gaseous WMe3, name: trimethyltungsten / PBE0-D3(BJ)//ωB97X-D3(BJ) (remark: not checked against measurements) / IP_vert: 7.15 eV / vertical first electron affinity: 0.16 eV / AEA: 0.20 eV / vertical detachment energy of the anion: 0.19 eV
one added water molecule (whole or as two hydroxyls) in amorphous In-Zn oxide (In:Zn = 1:5), mean over sites beside voids / r²SCAN (remark: a learned potential made the glass; not checked against measurements, and a related check on crystals missed) / energy difference ΔE (two hydroxyls minus intact molecule): -0.89 eV
gas-phase dissociative ionization e⁻ + Si(CH2tBu)(OMe)3 → Si(OMe)3⁺ + CH2tBu + 2 e⁻ / r²SCAN-D4//ωB97X-D3(BJ) (remark: not checked against measurements) / 0 K thermochemical limit for the reaction: 9.87 eV
amorphous InGaZnO4 of low density (4.75 g/cm³), Ga atom (neighbours O at 1.85, 1.85, 1.87 and 1.88 Å; nearest metal In at 3.06 Å; 3.54 Å from the defect) at an O vacancy holding one H (charge 0; as H on metal; the missing O was bonded to 2 In and 1 Ga; nearest metals Ga at 1.7 Å, In at 2.7 Å, Zn at 3.3 Å, Ga at 3.3 Å and In at 3.4 Å) / HSE06 on r²SCAN geometries (remark: not checked against measurements; a learned potential made the glass; this method's Ga and In couplings were 30 to 70% too small in two measured radicals; the isotropic part lacks core polarization) / A_iso(⁶⁹Ga): 72.3 MHz / smallest-magnitude principal value of the ⁶⁹Ga hyperfine tensor: 70.5 MHz / ⁶⁹Ga HFC tensor principal value of intermediate magnitude: 72.6 MHz / principal ⁶⁹Ga hyperfine coupling constant of largest magnitude: 73.9 MHz
hafnium zirconate [Pc, monoclinic], La-for-Hf substitution (La_Hf), polar orthorhombic phase, Hf and Zr in alternate (001) planes, charge 0, spin 1/2, about C1 symmetry, nucleus: Hf with 7 O at 2.09 to 2.20 Å, 2.13 Å from the atom with the most spin / HSE (remark: a lower, rearranged state exists; the defect's images may have set the spin's place; the isotropic part lacks core polarization) / ¹⁷⁷Hf isotropic hyperfine parameter a_iso: -15.9 MHz / axial hyperfine constant b of hafnium-177 with A∥ = a + 2b: -0.51 MHz
atomic Cl adsorbed on AlN(10-10), with one F on each top Al and one H on each top N, at an adsorbate coverage of 1.08 per square nanometre / ωB97M-V//r²SCAN+rVV10 (remark: not checked against measurements) / adsorbate binding energy Eb (more negative = stronger binding): -0.26 eV / Ead referenced to 0.5 Cl₂: 0.99 eV
scission of IrCl(CO)* into Ir(CO)* and Cl* on the (011) face of IrSi terminated by Si (axes b < a < c) / RPBE//rev-vdW-DF2 (remark: this method puts whole depositions too far uphill) / energy of reaction with all species adsorbed separately: -0.49 eV
c-[CCCH(O)CHCH]* → CHCHCCCHO* on Mo(321) / rev-vdW-DF2 (remark: this method missed its lab check) / activation energy from the adsorbed reactant: 0.40 eV
an adlayer of NH3 on Ru(10-15), 1.35 nm² cell / RPBE//rev-vdW-DF2 / mean adsorption energy (per adsorbate, negative for favorable adsorption) at a surface density of 0.7 nm⁻²: -0.85 eV / mean adsorption energy (per adsorbate, negative for favorable adsorption) at a surface density of 3.0 nm⁻²: -0.64 eV / mean adsorption energy (per adsorbate, negative for favorable adsorption) at a surface density of 4.4 nm⁻²: -0.50 eV / mean adsorption energy (per adsorbate, negative for favorable adsorption) at a surface density of 5.9 nm⁻²: -0.41 eV
helium–mercury neutral-atom pair in isolation, lowest electronic state found, relative to the separated-atom limit / scalar-relativistic PBE0 (remark: not checked against measurements) / interaction energy at a separation of 1.4 Å: 5.857 eV / interaction energy at a separation of 1.5 Å: 4.225 eV / interaction energy at a separation of 1.6 Å: 3.084 eV / interaction energy at a separation of 1.8 Å: 1.679 eV / interaction energy at a separation of 2 Å: 0.925 eV / interaction energy at a separation of 2.2 Å: 0.508 eV
CuAu-I ordered InGaAs2 [P-4m2], Al migration by the interstitial mechanism, an ordered alloy, path: the lowest for long-range travel within one plane, charge +3 / HSE (remark: not checked against measurements) / lowest eigenvalue of the saddle-point elastic dipole tensor relative to the orientation-averaged ground state (positive for lattice expansion): -3.8 eV / intermediate principal value of the saddle-point elastic dipole tensor relative to the orientation-averaged ground state (positive = expansive): -2.7 eV / largest principal value of the saddle-point elastic dipole tensor relative to the orientationally averaged ground-state dipole tensor (positive for lattice expansion): -2.3 eV
amorphous indium gallium zinc oxide with an atomic ratio of In:Ga:Zn = 1:4:1, O vacancy holding one H (charge 0; as H on metal; the missing O was bonded to 2 Ga; nearest metals Ga at 1.8 Å, Ga at 2.5 Å, Zn at 2.7 Å, Ga at 2.8 Å and Zn at 3.0 Å) / HSE06 on r²SCAN geometries (remark: not checked against measurements; a learned potential made the glass; this form is never the stable one in HSE06) / overall ESR hyperfine broadening from In, Ga and H nuclei (standard deviation σ): 115.2 mT / standard deviation of the complete electron paramagnetic resonance line shape from hyperfine coupling to all indium, gallium and hydrogen nuclei but the single largest contributor: 25.4 mT / spin-density participation ratio normalised to a cell of about 170 atoms: 0.034
Co substituting for one Ir atom at a depth of 3.8 Å in Ir(100) / RPBE on rescaled rev-vdW-DF2 geometries (remark: the same calculation in rev-vdW-DF2 missed its lab check on pure metals; the real surface reconstructs, unlike this one) / substitution energy relative to bulk Ir and ferromagnetic bulk Co: 0.14 eV
Cu [Fm-3m], W-N pair (W on Cu's site and interstitial N), 108-site supercell, 3.15 Å apart, sharing 3 host neighbours, N beside 6 Cu / RPBE on rescaled r²SCAN geometries (remark: not checked against measurements) / binding energy Eb (positive values indicate an attractive interaction): -0.159 eV
rutile tin(IV) oxide, N-N pair (N_O–N_O), most stable configuration of each charge state / DD-r²SCAN (remark: the supercell may bias an open shell's anisotropy; not checked against measurements) / minimum principal component of the elastic dipole tensor, charge state +2, Fermi level at the valence band maximum (positive for expansion): 3.1 eV / P2 (principal elastic dipole components ordered P1 ≤ P2 ≤ P3, positive = expansive), q = +2, EF = E_VBM: 8.6 eV / most positive principal value of the elastic dipole tensor for charge state +2, Fermi level pinned at the VBM (positive for an expansive defect): 16.9 eV
NH₂/NH-terminated amorphous Si₃N₄ (4.3 NH₂/nm², 4.3 NH/nm²), (cyclopentadienyl)tris(dimethylamido)zirconium adsorbed, 1.16 nm² supercell / optB88-vdW//r²SCAN+rVV10 (remark: not checked against measurements; one patch of a glass that a learned potential made; the slab has a lower form) / molecular ΔE_ads (negative for binding): -1.30 eV
Cd interstitial in hydrogenated amorphous silicon carbonitride (a-SiCN:H, 39 at.% H), for q = 0, averaged over cells with only the lowest-energy site of each counted / DD-PBE0 on r²SCAN geometries (remark: not checked against measurements; the glass is a bond-switching model) / solution energy relative to a free cadmium atom: 0.10 eV
SF6 adsorbed on fluorinated monoclinic ZrO2(-111), with 18.0 F per nm², coverage 0.75 per nm², intact / r²SCAN+rVV10 (remark: the surface is metastable, as it has a lower form) / shortest bond from adsorbate F to surface Zr: 3.00 Å / largest change in S–F bond distance upon adsorption: 0.027 Å
cubic diindium trioxide, O vacancy (V_O), charge +1, spin 1/2, about C1 symmetry, nucleus: In with 6 O at 2.13 to 2.22 Å, 6.74 Å from the atom with the most spin / HSE (remark: probably depends on the cell's size) / ¹¹⁵In nuclear quadrupole coupling constant: -118 MHz / quadrupolar asymmetry parameter ηQ: 0.30 / Voronoi spin population of the atom: 0.008 electrons / s-projected spin magnetization within the atom's PAW sphere: 0.006 electrons / net p-electron spin within the atom's projector augmented-wave sphere: 0.002 electrons
Te_S defect in a free-standing GaS monolayer / r²SCAN+rVV10 (remark: such values missed their lab check) / (0/+1) donor level above the valence band: -0.33 eV / (0/+1) donor level below the conduction band: 3.14 eV / CTL (+1/0) w.r.t. vacuum: -6.82 eV / (−2/0) transition level above the valence band: 3.55 eV / (−2/0) transition level below the conduction band: -0.74 eV / CTL (0/-2) w.r.t. vacuum: -2.94 eV
amorphous SiO2 with 4.1 OH per nm², reaction O-H* + (O)2Sn(NMe2)2* → (O)3Sn(NMe2)* + HNMe2 (later ligand exchange; following O-H* + Sn(NMe2)4 → O-Sn(NMe2)3* + HNMe2 and then O-H* + O-Sn(NMe2)3* → (O)2Sn(NMe2)2* + HNMe2; the grafted Sn is bonded to two O of the surface), 1.45 nm² cell / HSE06-D3(BJ)//r²SCAN+rVV10 (remark: not checked against measurements; may be largely strain; one patch of a glass that a learned potential made) / energy change of reaction, final state = separated products: 0.65 eV / ΔE(ads. products), pre-desorption reaction energy: -0.75 eV / desorption energy of the gas-phase product: 1.40 eV
aqueous conversion of [WO3F(OH)]²⁻ (trigonal bipyramidal, singlet) to [WO2F(OH)3]²⁻ (octahedral, singlet), equation balanced using liquid H2O / ωB97M-V/SMD//B3LYP-D4 with 12 explicit outer waters and a learned potential's vibrations (remark: not checked against measurements; unsure by about 10 kJ/mol) / standard Gibbs energy change at 25 °C: 3.0 kJ mol⁻¹
gas-phase ion-pair formation e⁻ + PhNO2 → Ph⁺ + NO2⁻ + e⁻, parent molecule: nitrobenzene / PBE0-D3(BJ)//ωB97X-D3(BJ) (remark: not checked against measurements) / 0 K thermochemical limit for the reaction: 9.26 eV
gas-phase dissociative ionization e⁻ + B(SMe)3 → B(SMe)2⁺ + SMe + 2 e⁻ / PBE0-D3(BJ)//ωB97X-D3(BJ) (remark: not checked against measurements) / 0 K thermochemical limit for the reaction: 10.58 eV
osmium [P6₃/mmc, hexagonal], glide on (101̄0) with slip vector 1/3[1̄21̄0], εxx = εyy = +2%, with x and y in the plane / LDA on r²SCAN geometries (remark: not checked against measurements; the true top may lie between two points) / unstable stacking energy, atoms relaxed laterally as well as along the fault normal: 1632 mJ/m²
layer of adsorbed H atoms on Si-terminated ZrSi₂(021) (c < a < b setting), surface cell area 0.92 nm² / harmonic free energies on r²SCAN+rVV10//rev-vdW-DF2 (remark: not checked against measurements; rough, and ignores reactions) / equilibrium areal density of the adsorbate at 200 °C and a H₂ pressure of 10 Pa: 1.1 per nm² / equilibrium areal density of the adsorbate at 300 °C and a H₂ pressure of 10 Pa: 1.1 per nm² / equilibrium areal density of the adsorbate at 400 °C and a H₂ pressure of 10 Pa: 0.0 per nm²
kotulskite (palladium monotelluride) / r²SCAN + Boltzmann transport with electron-phonon scattering (remark: this method missed its lab check; may not be converged) / ρph along the a axis at 295 K: 35.3 uOhm cm / phonon-limited electrical resistivity along c at 295 K: 22.7 uOhm cm / phonon-limited electrical resistivity at 295 K from the direction-averaged conductivity: 29.8 uOhm cm / EMFP at 295 K (ρλ product / phonon-limited resistivity): 3.75 nm
amorphous indium gallium zinc oxide with an atomic ratio of In:Ga:Zn = 2:2:1, Zn atom (bonded to 4 O at 1.95 to 2.08 Å), pristine structure from quench run 1 / r²SCAN (remark: such values missed their lab check; a learned potential made the glass) / ⁶⁷Zn quadrupolar coupling constant C_Q: 27.0 MHz / ηQ: 0.17
β-ZrF4(100), reaction Zr(HCOO)3* + F* → Zr vacancy + ZrF(HCOO)3(g) at a top Zr atom (originally bonded to 6 F), 1.54 nm² cell / RPBE//r²SCAN+rVV10 (remark: not checked against measurements) / energy cost of releasing the etch product from the surface into the gas phase: 0.67 eV
gas-phase reaction CH3C(CH2)OH → CH3C(CH2)O + H / a collision-limit estimate on ωB97M-V//PBE0-D3(BJ) with Lindemann falloff (remark: not checked against measurements) / upper-limit log10 k (k in s⁻¹) at 300 °C with 100 Pa of N₂ as bath gas: -15.0
Pt [Fm-3m], free-standing 0.64 nm diameter [110] nanowire, 6 atoms per repeat / GGA-PBEsol / broken-bond fraction of the ideal bulk-truncated structure (bulk bonds ≤ 3.32 Å): 39 % / undercoordinated atom fraction (as cut, before relaxation): 100 %
SiClCH₃ on the Co/Si-terminated (100) surface of CoSi / optB88-vdW//rev-vdW-DF2 (remark: the same calculation in rev-vdW-DF2 missed its lab check) / formation energy relative to CH₄(g), SiH₄(g), HCl(g) and H₂(g): -1.54 eV